Simulation summary

formula & space group & case & theory & remark & formation energy [eV] \\
\hline
NiCuAl5 & R3m & neutral Ni-on-Cu antisite, 28-atom cell, from the pure elements & DFT-PBE & doubtful: it includes the strain energy of another functional's geometry & -0.63 \\
BaAg2As2 & I4/mmm & neutral Ag-on-As antisite, 25-atom cell, from the pure elements & DFT-PBE & - & 0.35 \\
InGa4AlN6 & P3m1 & neutral missing N atom (v_N) (site 4 of 6), 36 atoms per supercell, pure elements as reference & DFT-PBEsol & - & 3.83 \\
SnSi5C6 & P3m1 & neutral missing C atom (v_C) (site 3 of 6), 48 atoms per supercell, pure elements as reference & DFT-PBE & - & -0.09 \\